First-principles data

adsorbed CH2CHCHO on Rh(111) was studied in rev-vdW-DF2 (remark: this method missed its lab check on binding energies), where its harmonic free energy of adsorption at 10 Pa and 200 °C equals -0.69 eV, its harmonic free energy of adsorption at 10 Pa and 300 °C equals -0.40 eV and its harmonic free energy of adsorption at 10 Pa and 400 °C equals -0.11 eV.
Within optB88-vdW//rev-vdW-DF2, adsorbed H2O on W(110) (remark: the same calculation in rev-vdW-DF2 missed its lab check on binding energies) is found to have a harmonic free energy of adsorption at 10 Pa and 200 °C of 0.37 eV, a harmonic free energy of adsorption at 10 Pa and 300 °C of 0.58 eV and a harmonic free energy of adsorption at 10 Pa and 400 °C of 0.79 eV.
CH3C(CH2)CH3 adsorbed on Mo(111) was studied in rev-vdW-DF2 (remark: this method missed its lab check on binding energies), where its harmonic free energy of adsorption at 10 Pa and 200 °C equals -0.13 eV, its harmonic free energy of adsorption at 10 Pa and 300 °C equals 0.14 eV and its harmonic free energy of adsorption at 10 Pa and 400 °C equals 0.40 eV.
Al(CH3CH(CH2)CH3)2(CH2CHCH2) adsorbed on Al/Rh-terminated RhAl(110) was studied in rev-vdW-DF2 (remark: this method missed its lab check on binding energies; a bond is so stretched that an adsorbate may be little more than its pieces), where its harmonic free energy of adsorption at 10 Pa and 200 °C equals -1.22 eV, its harmonic free energy of adsorption at 10 Pa and 300 °C equals -0.91 eV and its harmonic free energy of adsorption at 10 Pa and 400 °C equals -0.61 eV.
SiH3F(ads) on TiSi2(021) (C49 structure, Si termination, a < c < b) was studied in rev-vdW-DF2 (remark: this method missed its lab check on binding energies), where its harmonic free energy of adsorption at 10 Pa and 200 °C equals 0.77 eV, its harmonic free energy of adsorption at 10 Pa and 300 °C equals 1.00 eV and its harmonic free energy of adsorption at 10 Pa and 400 °C equals 1.22 eV.
CO/IrAl(110) with mixed Al/Ir termination was studied in r2SCAN+rVV10//rev-vdW-DF2 (remark: the same calculation in rev-vdW-DF2 missed its lab check on binding energies), where its harmonic free energy of adsorption at 10 Pa and 200 °C equals -1.24 eV, its harmonic free energy of adsorption at 10 Pa and 300 °C equals -1.01 eV and its harmonic free energy of adsorption at 10 Pa and 400 °C equals -0.78 eV.
Within optB88-vdW//rev-vdW-DF2, c-C(CHCH2)CHCHCHCHCH/Ru(10-15) (remark: the same calculation in rev-vdW-DF2 missed its lab check on binding energies) is found to have a harmonic free energy of adsorption at 10 Pa and 200 °C of -2.23 eV, a harmonic free energy of adsorption at 10 Pa and 300 °C of -1.93 eV and a harmonic free energy of adsorption at 10 Pa and 400 °C of -1.62 eV.
cyclo-C(CHCH3)CHCHCHCH/NiSi(111) (Ni/Si termination) was studied in r2SCAN+rVV10//rev-vdW-DF2 (remark: the same calculation in rev-vdW-DF2 missed its lab check on binding energies), where its harmonic free energy of adsorption at 10 Pa and 200 °C equals -1.24 eV, its harmonic free energy of adsorption at 10 Pa and 300 °C equals -0.94 eV and its harmonic free energy of adsorption at 10 Pa and 400 °C equals -0.64 eV.
Within RPBE//rev-vdW-DF2, Al(CH3)ClI on Al-terminated γ-TiAl(110) (remark: the same calculation in rev-vdW-DF2 missed its lab check on binding energies; some starts fell apart, so it may be short-lived) is found to have a harmonic free energy of adsorption at 10 Pa and 200 °C of 0.39 eV, a harmonic free energy of adsorption at 10 Pa and 300 °C of 0.66 eV and a harmonic free energy of adsorption at 10 Pa and 400 °C of 0.93 eV.
SiO adsorbed on Si-terminated MnP-type RhSi(011) (axes b < a < c) was studied in r2SCAN+rVV10//rev-vdW-DF2 (remark: the same calculation in rev-vdW-DF2 missed its lab check on binding energies), where its harmonic free energy of adsorption at 10 Pa and 200 °C equals -2.12 eV, its harmonic free energy of adsorption at 10 Pa and 300 °C equals -1.86 eV and its harmonic free energy of adsorption at 10 Pa and 400 °C equals -1.62 eV.
SiH2Cl2/TaSi2(10-12) (Si-terminated) was studied in r2SCAN+rVV10//rev-vdW-DF2 (remark: the same calculation in rev-vdW-DF2 missed its lab check on binding energies; some starts fell apart, so it may be short-lived), where its harmonic free energy of adsorption at 10 Pa and 200 °C equals 0.34 eV, its harmonic free energy of adsorption at 10 Pa and 300 °C equals 0.60 eV and its harmonic free energy of adsorption at 10 Pa and 400 °C equals 0.85 eV.
Ni(iPr-amd)2 adsorbed on Si-terminated NiSi2(111) (iPr-amd: N,N'-diisopropylacetamidinate) was studied in optB88-vdW//rev-vdW-DF2 (remark: the same calculation in rev-vdW-DF2 missed its lab check on binding energies), where its harmonic free energy of adsorption at 10 Pa and 200 °C equals -1.63 eV, its harmonic free energy of adsorption at 10 Pa and 300 °C equals -1.27 eV and its harmonic free energy of adsorption at 10 Pa and 400 °C equals -0.91 eV.
Within optB88-vdW//rev-vdW-DF2, adsorbed CH2CHCHCH2 on Ir(111) (remark: the same calculation in rev-vdW-DF2 missed its lab check on binding energies) is found to have a harmonic free energy of adsorption at 10 Pa and 200 °C of -0.85 eV, a harmonic free energy of adsorption at 10 Pa and 300 °C of -0.56 eV and a harmonic free energy of adsorption at 10 Pa and 400 °C of -0.27 eV.
Within rev-vdW-DF2, Cu(iPr-amd) adsorbed on Cu(111) (iPr-amd: N,N'-diisopropylacetamidinate) (remark: this method missed its lab check on binding energies) is found to have a harmonic free energy of adsorption at 10 Pa and 200 °C of -1.40 eV, a harmonic free energy of adsorption at 10 Pa and 300 °C of -1.09 eV and a harmonic free energy of adsorption at 10 Pa and 400 °C of -0.78 eV.
H2 adsorbed on Si-terminated tetragonal MoSi2(112) was studied in optB88-vdW//rev-vdW-DF2 (remark: the same calculation in rev-vdW-DF2 missed its lab check on binding energies), where its harmonic free energy of adsorption at 10 Pa and 200 °C equals 0.62 eV, its harmonic free energy of adsorption at 10 Pa and 300 °C equals 0.75 eV and its harmonic free energy of adsorption at 10 Pa and 400 °C equals 0.88 eV.
Within optB88-vdW//rev-vdW-DF2, AlH(CH3)2/CoAl(110) with mixed Al/Co termination (remark: the same calculation in rev-vdW-DF2 missed its lab check on binding energies; some starts fell apart, so it may be short-lived) is found to have a harmonic free energy of adsorption at 10 Pa and 200 °C of -1.22 eV, a harmonic free energy of adsorption at 10 Pa and 300 °C of -0.97 eV and a harmonic free energy of adsorption at 10 Pa and 400 °C of -0.72 eV.
CH3CH2I adsorbed on Pt(111) was studied in rev-vdW-DF2 (remark: this method missed its lab check on binding energies), where its harmonic free energy of adsorption at 10 Pa and 200 °C equals 0.01 eV, its harmonic free energy of adsorption at 10 Pa and 300 °C equals 0.25 eV and its harmonic free energy of adsorption at 10 Pa and 400 °C equals 0.49 eV.
AlCl3/Al3Ta(110) (Al-terminated) was studied in RPBE//rev-vdW-DF2 (remark: the same calculation in rev-vdW-DF2 missed its lab check on binding energies), where its harmonic free energy of adsorption at 10 Pa and 200 °C equals -0.19 eV, its harmonic free energy of adsorption at 10 Pa and 300 °C equals 0.07 eV and its harmonic free energy of adsorption at 10 Pa and 400 °C equals 0.31 eV.
CH2NH/Al3Sc(111) with mixed Al/Sc termination was studied in r2SCAN+rVV10//rev-vdW-DF2 (remark: the same calculation in rev-vdW-DF2 missed its lab check on binding energies), where its harmonic free energy of adsorption at 10 Pa and 200 °C equals -1.00 eV, its harmonic free energy of adsorption at 10 Pa and 300 °C equals -0.74 eV and its harmonic free energy of adsorption at 10 Pa and 400 °C equals -0.47 eV.
Within rev-vdW-DF2, CH3CCH/TiN(100) with mixed N/Ti termination (remark: this method missed its lab check on binding energies) is found to have a harmonic free energy of adsorption at 10 Pa and 200 °C of 0.67 eV, a harmonic free energy of adsorption at 10 Pa and 300 °C of 0.93 eV and a harmonic free energy of adsorption at 10 Pa and 400 °C of 1.19 eV.
Within optB88-vdW//rev-vdW-DF2, SiCl3N(CH3)2/NbSi2(10-12) (Si-terminated) (remark: the same calculation in rev-vdW-DF2 missed its lab check on binding energies) is found to have a harmonic free energy of adsorption at 10 Pa and 200 °C of 0.54 eV, a harmonic free energy of adsorption at 10 Pa and 300 °C of 0.81 eV and a harmonic free energy of adsorption at 10 Pa and 400 °C of 1.08 eV.
Al(N(CH3)2)Cl2 adsorbate on NiAl(110) with mixed Al/Ni termination was studied in rev-vdW-DF2 (remark: this method missed its lab check on binding energies), where its harmonic free energy of adsorption at 10 Pa and 200 °C equals -0.76 eV, its harmonic free energy of adsorption at 10 Pa and 300 °C equals -0.48 eV and its harmonic free energy of adsorption at 10 Pa and 400 °C equals -0.20 eV.
adsorbed CH2CHOH on Ni(111) was studied in rev-vdW-DF2 (remark: this method missed its lab check on binding energies), where its harmonic free energy of adsorption at 10 Pa and 200 °C equals 0.17 eV, its harmonic free energy of adsorption at 10 Pa and 300 °C equals 0.43 eV and its harmonic free energy of adsorption at 10 Pa and 400 °C equals 0.69 eV.
CH2NH adsorbed on Ni-terminated δ-Ni2Si(100) (axes b < a < c) was studied in rev-vdW-DF2 (remark: this method missed its lab check on binding energies), where its harmonic free energy of adsorption at 10 Pa and 200 °C equals -0.21 eV, its harmonic free energy of adsorption at 10 Pa and 300 °C equals 0.06 eV and its harmonic free energy of adsorption at 10 Pa and 400 °C equals 0.32 eV.
Within r2SCAN+rVV10//rev-vdW-DF2, CH3NCNCH3/CoSi2(111) (Si-terminated) (remark: the same calculation in rev-vdW-DF2 missed its lab check on binding energies) is found to have a harmonic free energy of adsorption at 10 Pa and 200 °C of -1.35 eV, a harmonic free energy of adsorption at 10 Pa and 300 °C of -1.06 eV and a harmonic free energy of adsorption at 10 Pa and 400 °C of -0.76 eV.
Within rev-vdW-DF2, Al(CH3CH(CH2)CH3)2(CH3CH(CH3)O) adsorbed on Al-terminated Al3Ti(110) (remark: this method missed its lab check on binding energies; some starts fell apart, so it may be short-lived) is found to have a harmonic free energy of adsorption at 10 Pa and 200 °C of -0.52 eV, a harmonic free energy of adsorption at 10 Pa and 300 °C of -0.22 eV and a harmonic free energy of adsorption at 10 Pa and 400 °C of 0.08 eV.
BH2OC(CH3)(CHC(CH3)(O)) on the (0001) surface of cobalt was studied in rev-vdW-DF2 (remark: this method missed its lab check on binding energies), where its harmonic free energy of adsorption at 10 Pa and 200 °C equals -0.28 eV, its harmonic free energy of adsorption at 10 Pa and 300 °C equals 0.04 eV and its harmonic free energy of adsorption at 10 Pa and 400 °C equals 0.34 eV.